Computed values

| Compound | Case | Method | Remark | Stress-free strain along c [%] | Strain ⊥ c expected on cell optimisation [%] | Linear lattice dilation per unit dopant density [Å3] | Calculated energy gap change attributable purely to doping-induced lattice strain [eV] |
|---|---|---|---|---|---|---|---|
| hexagonal ZnO (P63mc) with Hf substituting for 6.25% of the Zn atoms (2.6×10²¹ cm⁻³) | neutral dopants in a periodic supercell, lattice constants fixed at the undoped r2SCAN values, 3m site symmetry | r²SCAN | not checked against measurements; another form is close in energy, and other methods may prefer it | 0.288 | 1.656 | 4.54 | -0.037 |